First-principles data

Crystal	Space group	Case	Functional	Remark	Result
initially unmodified, bare monoclinic HfO2(-111) in which 10.7 O per square nanometre have each given way to 2 F	-	simulation cell with a 1.31 nm² cross-section parallel to the surface	r²SCAN+rVV10	a rebuilt layer, which a real surface needn't reach	mean Bader charge per added fluorine atom bonded to 2 Hf -0.74 e; average F–Hf distance for added F with 2 bonded Hf neighbours 2.104 angstrom
amorphous In-Ga-Zn-O (In:Ga:Zn = 1:2:1)	-	Zn atom (neighbours O at 1.92, 1.96, 1.97 and 2.10 Å; nearest metal Ga at 2.89 Å; 4.57 Å from the defect) at an O vacancy (charge +1; the missing O was bonded to 1 In and 2 Ga; nearest metals Ga at 1.7 Å, In at 2.7 Å, Ga at 2.9 Å, Ga at 3.0 Å and Zn at 3.1 Å)	LAK on r²SCAN geometries	not checked against measurements; a learned potential made the glass; the isotropic part lacks core polarization; this form is never the stable one in HSE06	⁶⁷Zn Fermi contact coupling constant 9.6 MHz; ⁶⁷Zn hyperfine tensor eigenvalue closest to zero 8.7 MHz; intermediate-magnitude principal component of the zinc-67 hyperfine interaction 9.1 MHz; largest-magnitude principal value of the ⁶⁷Zn hyperfine tensor 11.0 MHz
trigonal silicon(IV) oxide	P3121	α-quartz polymorph, unconfined uniaxial compression parallel to [10-10]	RPBE	not checked against measurements	ideal compressive strength (first maximum of the true stress) 23.1 GPa; engineering compression strain ε_peak corresponding to the peak stress 24 %
clean Cu(111) surface	-	Cl atom (in ClMoO2; bonded to Mo) of the adsorbed product of the step MoO2Cl2 → MoO2Cl* + Cl*, surface coverage 1.14 nm⁻²	r²SCAN+rVV10	the product may have lower forms	chlorine–molybdenum bond length 2.26 angstrom; z − z(top heavy atom of the adsorbate-free surface) 3.7 angstrom
wurtzite GaN with 16.7% Nd on the cation sublattice	-	unstressed, disorder represented by a single Ga40Nd8N48 quasirandom cell	HSE06 hybrid DFT	not checked against measurements	unit-cell dimension a 3.313 angstrom; c-axis lattice constant 5.305 angstrom
amorphous InGaZnO4 of low density (5.24 g/cm³)	-	In atom (neighbours O at 1.98, 2.06, 2.11 and 2.20 Å; nearest metal Ga at 3.34 Å; 4.55 Å from the defect) at an O vacancy (charge +1; the missing O was bonded to 2 Ga and 2 Zn; nearest metals Ga at 1.7 Å, Ga at 1.9 Å, Zn at 2.5 Å, Zn at 3.3 Å and Zn at 3.7 Å)	HSE06 on r²SCAN geometries	not checked against measurements; a learned potential made the glass; this method's Ga and In couplings were 30 to 70% too small in two measured radicals; the isotropic part lacks core polarization; this form is never the stable one in HSE06	isotropic ¹¹⁵In HFCC 75.1 MHz; smallest-magnitude principal value of the ¹¹⁵In hyperfine tensor 72.2 MHz; ¹¹⁵In A-tensor principal value (middle by absolute value) 72.7 MHz; A_max(¹¹⁵In) (hyperfine principal value of largest magnitude) 80.2 MHz
reaction Ti(CH3)Cp2* → Ti(CH3)(Cp)* + (Cp)* on Si-terminated C54-TiSi2(111)	-	-	rev-vdW-DF2	this method missed its lab check; a much lower path may exist; DFT didn't follow the whole path	Ea from the adsorbed reactant 1.42 eV
wurtzite GaN with germanium substituted on 6.25% of cation sites and a compensating cation-vacancy concentration of 2.08% of cation sites	-	stress-free, Ga44Ge3N48 SQS supercell, one configuration, monodomain	DFT-LDA	not checked against measurements	piezoelectric coefficient e33 0.84 C m⁻²; piezoelectric coefficient e31 -0.45 C m⁻²; piezoelectric coefficient e15 -0.33 C m⁻²; e31,f -0.65 C m⁻²
p(2×2) asymmetric-dimer reconstruction of clean Si(100)	-	C atom (in C5MoO5; bonded to O and Mo; one of 5 alike) of reacted Mo(CO)6 (split into C5MoO5 (on Si) and CO (on Si)), surface coverage 0.85 nm⁻²	PBEsol ΔSCF on r²SCAN+rVV10 geometries	not checked against measurements; other products may be lower; less sure, as electrons probably drifted into a level that the hole pulls down	core-level C 1s binding-energy shift (relative to C bonded to O and Mo in gaseous hexacarbonylmolybdenum) -1.66 eV
monoclinic gallium sesquioxide	C2/m	β-Ga2O3 type, a > c > b, monoclinic angle 104°, [101] tension, other stress components relaxed	RPBE	the same calculation in r2SCAN missed its lab check	ideal tensile strength (first maximum of the true stress) 7.13 GPa
amorphous In-Ga-Zn-O (In:Ga:Zn = 1:3:2)	-	Zn atom (bonded to 4 O; 2.62 Å from the defect) at interstitial H (charge -1; as H on metal; nearest metals Ga at 1.5 Å, Zn at 2.6 Å, Ga at 3.0 Å, Ga at 3.0 Å and Ga at 3.1 Å)	r2SCAN meta-GGA	such values missed their lab check; a learned potential made the glass; usually not the lowest form at this charge	⁶⁷Zn C_Q 15.4 MHz; quadrupolar asymmetry 0.84
the gas-phase dissociative ionization e⁻ + SF5Cl → SF4Cl⁺ + F + 2 e⁻	-	-	PBE0-D3(BJ)//ωB97X-D3(BJ)	not checked against measurements	thermochemical threshold at 0 K 13.14 eV
polar o-Hf0.5Zr0.5O2 with 6.25% of the cations replaced by Ti	-	(001) layer under equibiaxial strain of +3%, one Hf15Zr15Ti2O64 special quasi-random cell, domain-wall-free polarization reversal through the tetragonal phase	DFT (PBEsol)	not checked against measurements; the tetragonal structure is no minimum here, so the path may pass by others	energy difference between the reversed and initial states at fixed dopant positions 2.6 meV per formula unit; Ps = ΔP/2 along the c axis 38.1 μC/cm2
substitutional F at the O site in a-InGaZnO with In:Ga:Zn = 1:4:1	-	at the oxygen site whose three bonds to gallium measured 1.80, 1.81 and 2.03 Å before defect formation	HISS	a learned potential made the glass; not checked against measurements; one site in one model; the ion has left its site, so it's more like an interstitial near a neutral vacancy	trap depth Ec − Et (+/-) -0.19 eV
wurtzite AlN co-doped with Zn (8.33% of cation sites) and Si (8.33% of cation sites)	-	(0001) epitaxial film, +2% biaxial strain, alloy modeled by one Al40Zn4Si4N48 SQS	DFT-LDA	not checked against measurements	static dielectric constant perpendicular to c at fixed strain 8.85; low-frequency dielectric constant for E ∥ c, clamped cell 10.42
the aqueous cleavage of the In-O bond of [In(OH)3-OSi(OH)3]⁻ (a cluster model of a silicate of In) by HCl	-	3 further explicit waters, etchant at 1 mol/L, its parts already together, a path on which the metal first binds the new group	ωB97M-V/SMD//B3LYP-D4	this method missed its lab check; the metal has fewer neighbors than in many solids, so may react far more easily than its film; the metal may hold too few waters; ωB97M-V's barriers on metals are below measured ones; forms with a further bridge, which can be much lower, were left out	overall free-energy barrier ΔG‡ (25 °C, largest climb from the reactants or any earlier minimum) 36.0 kJ/mol; lg(k/s⁻¹) per bond from Eyring theory at 25 °C and c(preassociated etchant) = 1 mol/L 6.5
HfF4 (100) surface	-	reaction Hf(HCOO)3* + F* → Hf vacancy + HfF(HCOO)3(g) at a top Hf atom (originally bonded to 6 F), simulation cell with a 1.52 nm² cross-section parallel to the surface	ωB97M-V//r²SCAN+rVV10	not checked against measurements	E_des of the etch product 5.45 eV
clean NiAl(110) slab	-	C atom (in CH3; bonded to 3 H, and to Al and 2 Ni of the surface) of reacted ZnMe2 (split into CH3Zn (on Al and Ni) and CH3 (on Al and Ni)), surface coverage 1.08 nm⁻²	PBEsol ΔSCF on r²SCAN+rVV10 geometries	not checked against measurements; other products may be lower	core-level C 1s binding-energy shift (relative to C bonded to 3 H and Zn in gaseous ZnMe2, after adding the adsorbate-free surface's work function) -0.72 eV
aqueous reaction H2O + H12Si6 (SMILES [SiH2]1[SiH2][SiH2][SiH2][SiH2][SiH2]1) → SiH2(OH)(SiH2SiH2SiH2SiH2SiH3)	-	undissociated solutes at 1 mol L⁻¹ in pure water, no explicit solvent molecules	DLPNO-CCSD(T)/CBS//B3LYP-D4 plus ωB97M-V/SMD solvation	checked against only a few measurements	change in Gibbs energy on reaction at 25 °C -31.7 kJ/mol
gaseous BCl2(OH2)⁺	-	singlet, cation of: aquadichloroboron	ωB97X-D3(BJ)	-	center-to-ligand B-Cl separation 1.693 angstrom; B–O interatomic distance 1.486 angstrom; θ(Cl–B–Cl) 132 °; Cl–B–O angle 114 °
gas-phase silyl group transfer between SnCl4 and Si2H6 producing Sn(SiH3)Cl3 and SiH3Cl	-	-	CCSD(T)//ωB97X-D3(BJ)	not checked against measurements; its basis overbinds saddles with such heavy atoms, so the barrier is probably too low	enthalpy of the singlet transition state relative to the separated reactants at 298 K 178.5 kJ/mol
solid Ir(C5H6ClO2)3 (C5H6ClO2 has SMILES CC(=O)C(Cl)=C(C)[O-])	-	molecular crystal, space group C2/c, Z = 2 in the primitive cell, hypothetical structure based on the Fe analogue	rev-vdW-DF2	this method missed its lab check on differences between like compounds; this functional's sublimation energies depend on the pseudopotentials	static energy of sublimation ΔE_sub, phonons and molecular vibrations excluded 147.8 kJ/mol; estimated sublimation enthalpy ΔH_sub at 298 K (static ΔE_sub − 2RT) 142.8 kJ/mol; static sublimation energy without molecular relaxation 159.0 kJ/mol; molecular relaxation energy (gas-phase minimum minus isolated molecule at its crystal geometry) -11.2 kJ/mol
the transition state of the gas-phase reaction Hf(N(CH3)2)4 + cyclo[NHSiH2NHSiH2] → Hf(cyclo[NSiH2NHSiH2])(N(CH3)2)3 + HN(CH3)2	-	singlet path; second reactant: a molecular model of a silazane ring of two Si; surface modeled: silicon nitride	ωB97X-D3(BJ)	-	imaginary frequency magnitude 1094 cm-1; Hf–H bond length (additional bond between the reactants) 2.21 angstrom; Hf–H Mayer BO (additional inter-reactant bond) 0.13; Hirshfeld charge of the first reactant fragment 0.11 e
cubic elemental tantalum	Im-3m	under uniaxial tension along [210], all other stress components relaxed	r2SCAN meta-GGA	-	transverse strain perpendicular to the loading direction and to [001] at 1% tensile strain -0.3 %; transverse strain perpendicular to the loading direction and to [001] at 2.5% tensile strain -0.7 %; transverse strain perpendicular to the loading direction and to [001] at 5% tensile strain -1.4 %; transverse strain perpendicular to the loading direction and to [001] at 7.5% tensile strain -1.8 %; transverse strain perpendicular to the loading direction and to [001] at 10% tensile strain -1.2 %; transverse strain perpendicular to the loading direction and to [001] at 12.5% tensile strain -0.8 %
pristine (0001) face of beta-Si3N4	-	band of the symmetric C-H stretch of CH3 bonded to C (3 modes per cell) at the reacting site after the step Hf(NEtMe)4 → Hf(NEtMe)3* + NEtMe*, cell covering 1.5 square nanometres	DFT (PBEsol)	not checked against measurements; the product may have lower forms; rough, from few k-points	in-plane infrared intensity Ix + Iy per cell 51 km/mol
vacuum-separated ZrO2 (010) slab containing 6 cation planes and constructed from the non-centrosymmetric orthorhombic structure (space group Pca2_1)	-	polar axis along c, under -3% biaxial strain, clean surfaces	HSE06 on r²SCAN+rVV10 geometries	not checked against measurements; the k-mesh can miss a band edge	ionisation energy on the higher-vacuum-level side 8.39 eV; ionization potential (IP) at the face with the lower vacuum level 8.34 eV; EEA on the high-vacuum-level side of the film 3.39 eV; electron affinity Eea of the termination with the lower vacuum energy 3.35 eV; calculated bandgap energy (counting any surface states) 5.00 eV
first transition state in the aqueous cleavage of the Si-Si bond of Si(SiH3)(CH3)(OH)-SiH3 (a cluster model of silicon with carbon) by HF	-	3 further explicit waters, etchant at 1 mol/L, associative path; at this point: Si-F forms and 2 H transfers	B3LYP-D4/C-PCM	-	distance between the central Si and the leaving Si 2.356 angstrom; imaginary frequency magnitude 96 cm-1; bond-forming Si–F distance 2.047 angstrom; ∠(incoming group···central atom–leaving group) 80 °
surface dissociation step C2H4(ad) → 2 CH2(ad) on TiN(100), N/Ti termination	-	-	rev-vdW-DF2	-	breaking C–C bond length in the transition state 2.94 angstrom; magnitude of the TS imaginary frequency with the slab atoms held fixed 117 cm-1; Bader charge on the adsorbate in the transition state (net) -1.25 e; ΔZPE‡ (forward) -0.18 eV
Ti	P63/mmc	Ga on Ti's site at the prismatic ⟨a⟩ edge dislocation, Burgers vector 1/3⟨11-20⟩, line along [0001], glide plane (1-100), one defect per 9.2 Å of line	RPBE on PBEsol geometries	the same calculation in r2SCAN missed its lab check in other metals	segregation energy to the dislocation, sign chosen so that positive means attraction 0.37 eV
tetragonal copper dialuminide	I4/mcm	N at a vacancy trap on the Al sublattice, Al vacancy creation plus N insertion beside 4 Al, chemical potentials set by N2 gas and pure aluminum	r2SCAN meta-GGA	not checked against measurements	solution energy without ZPE correction -0.36 eV; dissolution energy including zero-point vibrational energy -0.33 eV
diamond (carbon)	-	hydrogen interstitial defect adjacent to a lattice vacancy (H(i)–V(C)), charge -1, spin 1, about C3v symmetry, nucleus: C with 1 H at 1.07 Å and 3 C at 1.51 Å, 2.73 Å from the atom with the most spin	HSE06 hybrid DFT	-	smallest-magnitude principal value of the ¹³C hyperfine tensor -8.98 MHz; principal ¹³C hyperfine coupling constant of intermediate magnitude -9.43 MHz; largest-magnitude principal value of the ¹³C hyperfine tensor -9.43 MHz; core-polarization correction to the ¹³C Fermi-contact hyperfine coupling 0.34 MHz
an O vacancy in amorphous In-Ga-Zn oxide (In:Ga:Zn = 2:3:1)	-	174-atom sample no. 4	HSE06 hybrid DFT	a learned potential made the glass; not checked against measurements; the RPA puts such levels lower in energy; corrected for the glass's own relaxation	energy separation EC − ET for the +2/0 transition between the lowest-energy sites of the two charge states -0.09 eV